Calculated properties

r2SCAN gives barium hydride chloride [P4/nmm] a formation energy of -1.9 eV per atom.
r2SCAN predicts that ScVNi2Sb2 [I-42d] has a density of 7.06 g/cm³, a cohesive energy of 4.43 eV/atom and a states at Fermi level of 0.462 per eV per atom.
r2SCAN predicts that Rh7B2 [C2/m] has a magnetic moment of 0.4 μB per atom.
r2SCAN gives Rb2KIrO6 [I4/m] a volume of 17 Å³ per atom.